Simulation summary

hexagonal BaNiCu (P-6m2, #187) by r2SCAN → resistivity from phonons at 300 K (in the basal plane) 11.11 μΩ cm, resistivity from phonons at 300 K (along c) 30.14 μΩ cm, electron-phonon coupling constant λ 0.154, electrons' mean free path at 300 K 13.08 nm
rhombohedral Ti2InN (R3m, #160) by PBEsol → resistivity from phonons at 300 K (in the basal plane) 25.56 μΩ cm, resistivity from phonons at 300 K (along c) 70.72 μΩ cm, electron-phonon coupling constant λ 0.389, electrons' mean free path at 300 K 6.108 nm